r2SCAN gives Rh2HfIn (Fm-3m) a 5p orbital population per In atom (occupied states) of 2.3 and an In 5p-band center vs. EF (occupied states) of -3.78 eV.

r2SCAN predicts that LaTlK2O4 (P2/m) has a 3p orbital population per K atom (occupied states) of 5.9, a mean energy of the filled potassium 3p states measured from the valence band edge of -12.24 eV, a 6s orbital population per Tl atom (occupied states) of 0.9, a mean energy of the filled thallium 6s states measured from the valence band edge of -4.82 eV, a 6p orbital population per Tl atom (occupied states) of 0.7 and a mean energy of the filled thallium 6p states measured from the valence band edge of -2.06 eV.

r2SCAN predicts that InPt2Pu2 (P4/mbm) has a 5s orbital population per In atom (occupied states) of 1.0, an In 5s-band center vs. EF (occupied states) of -5.63 eV, a 5p orbital population per In atom (occupied states) of 1.8 and an In 5p-band center vs. EF (occupied states) of -2.55 eV.

r²SCAN+rVV10 predicts that Cs2GeO2S (C2/m) has a 2p orbital population per O atom (occupied states) of 5.1, a mean energy of the filled oxygen 2p states measured from the valence band edge of -2.05 eV, a 3p orbital population per S atom (occupied states) of 5.0 and a mean energy of the filled sulfur 3p states measured from the valence band edge of -0.83 eV.

r²SCAN+rVV10 predicts that GaSe2 (P1) has a 4s orbital population per Ga atom (occupied states) of 1.1, a mean energy of the filled gallium 4s states measured from the valence band edge of -6.92 eV, a 4p orbital population per Ga atom (occupied states) of 1.7, a 4p orbital population per Se atom (occupied states) of 4.3 and a mean energy of the filled selenium 4p states measured from the valence band edge of -2.74 eV.

r2SCAN gives InPt6Rh5 (Cmmm) a 4d orbital population per Rh atom (occupied states) of 8.2, a Rh 4d-band center vs. EF (occupied states) of -2.67 eV, a 5d orbital population per Pt atom (occupied states) of 8.9, a Pt 5d-band center vs. EF (occupied states) of -3.62 eV, a 5s orbital population per In atom (occupied states) of 1.1 and an In 5s-band center vs. EF (occupied states) of -7.04 eV.

r2SCAN gives InAu3Ag4 (C2/m) a 5p orbital population per In atom (occupied states) of 2.5 and an In 5p-band center vs. EF (occupied states) of -3.94 eV.

r2SCAN predicts that Au8Al3 (R-3c) has a 5d orbital population per Au atom (occupied states) of 9.7, an Au 5d-band center vs. EF (occupied states) of -5.17 eV, a 3p orbital population per Al atom (occupied states) of 2.6 and an Al 3p-band center vs. EF (occupied states) of -4.51 eV.

r²SCAN+rVV10 gives NpTl8Se6 (R-3) a 6s orbital population per Tl atom (occupied states) of 1.8, a mean energy of the filled thallium 6s states measured from the valence band edge of -4.61 eV, a 6p orbital population per Tl atom (occupied states) of 1.1, a 6d orbital population per Np atom (occupied states) of 2.3, a 5f orbital population per Np atom (occupied states) of 4.0 and a mean energy of the filled neptunium 5f states measured from the valence band edge of -0.88 eV.

r2SCAN gives LiMo2O5(AsO4) (Pmmn) a 4d orbital population per Mo atom (occupied states) of 3.4, a mean energy of the filled molybdenum 4d states measured from the valence band edge of -3.85 eV, a 4s orbital population per As atom (occupied states) of 0.5, a mean energy of the filled arsenic 4s states measured from the valence band edge of -8.96 eV, a 4p orbital population per As atom (occupied states) of 1.1 and a mean energy of the filled arsenic 4p states measured from the valence band edge of -4.94 eV.

r2SCAN gives Al2Ta2Ti (P4/mbm) a 3d orbital population per Ti atom (occupied states) of 2.8, a Ti 3d-band center vs. EF (occupied states) of -1.09 eV, a 5d orbital population per Ta atom (occupied states) of 4.2, a Ta 5d-band center vs. EF (occupied states) of -1.68 eV, a 3p orbital population per Al atom (occupied states) of 2.4 and an Al 3p-band center vs. EF (occupied states) of -2.71 eV.

r2SCAN gives FeCrP (Pnma) a 3d orbital population per Cr atom (occupied states) of 5.1, a mean energy of the filled chromium 3d states measured from the valence band edge of -2.20 eV, a 3d orbital population per Fe atom (occupied states) of 7.1, a mean energy of the filled iron 3d states measured from the valence band edge of -1.98 eV, a 3p orbital population per P atom (occupied states) of 3.7 and a mean energy of the filled phosphorus 3p states measured from the valence band edge of -5.26 eV.

r2SCAN predicts that YbPb2SbO6 (C2/m) has a 6s orbital population per Pb atom (occupied states) of 1.8, a mean energy of the filled lead 6s states measured from the valence band edge of -5.55 eV, a 6p orbital population per Pb atom (occupied states) of 0.9, a mean energy of the filled lead 6p states measured from the valence band edge of -2.96 eV, a 5d orbital population per Yb atom (occupied states) of 1.4 and a mean energy of the filled ytterbium 5d states measured from the valence band edge of -4.08 eV.

r2SCAN predicts that AuGeSi (Amm2) has a 5d orbital population per Au atom (occupied states) of 9.6, an Au 5d-band center vs. EF (occupied states) of -5.32 eV, a 4s orbital population per Ge atom (occupied states) of 1.4, a Ge 4s-band center vs. EF (occupied states) of -9.30 eV, a 4p orbital population per Ge atom (occupied states) of 2.9 and a Ge 4p-band center vs. EF (occupied states) of -3.76 eV.

r2SCAN predicts that Rb2Pa(BO3)2 (R-3m) has a 4p orbital population per Rb atom (occupied states) of 5.9, a mean energy of the filled rubidium 4p states measured from the valence band edge of -12.70 eV, a 6d orbital population per Pa atom (occupied states) of 1.4, a mean energy of the filled protactinium 6d states measured from the valence band edge of -6.73 eV, a 5f orbital population per Pa atom (occupied states) of 1.8 and a mean energy of the filled protactinium 5f states measured from the valence band edge of -2.24 eV.

r2SCAN gives Al2Ga2YCa (P-3m1) a 3p orbital population per Al atom (occupied states) of 2.4 and an Al 3p-band center vs. EF (occupied states) of -2.59 eV.